{"formula": "ScZrRhCu", "sg": "F-43m, no. 216", "xc": "PET-OMAD-S (machine-learned potential)", "remark": "without LO-TO splitting", "top zone-centre optical mode [1/cm]": 232}